First-principles data

- vacancy-compensated Y-doped Pca2₁ Hf0.5Zr0.5O2, Y on 6.25% of cation sites and vacancies on 1.56% of O sites, -3% biaxially strained (001) film, disorder represented by a single Hf15Zr15Y2O63 SQS, concerted polarization flip, polar and spacer layers exchanging roles: HSE06 on r2SCAN+rVV10 geometries (remark: not checked against measurements) transition-state energy for polarization switching, relative to the initial polar state 49.4 meV per formula unit